Computed values

formula & space group & case & functional & remark & result & observed \\
\hline
(010) Ba$_2$Bi$_3$ surface & Immm & 3.9 Å thick film & PBEsol & - & electronic DOS in a window of about ±0.2 eV centered on the Fermi energy 1.299 states/eV per atom & - \\
beta-TaNO & P21/c & P substituting for O, 1 in 8 & r2SCAN & - & unit-cell parameter a 5.027 Å; b lattice parameter 5.187 Å; c-axis lattice parameter 5.156 Å; average nearest-neighbor distance at the 3-coordinate dopant site 2.441 Å; volumetric strain based on volume per atom 2.873 % & - \\
Janus PtSSe & - & 2D sheet, 2 layers thick & PBEsol & doubtful & electron affinity (EA) 5.36 eV & - \\
TiO$_2$ & Pnma & - & PBE & doubtful: it includes the strain energy of another functional's geometry & ΔE$_f$ -3.06 eV per atom & TiO2 (phase not stated): formation enthalpy -944.7 kJ/mol (from enthalpy of combustion of the metal) \\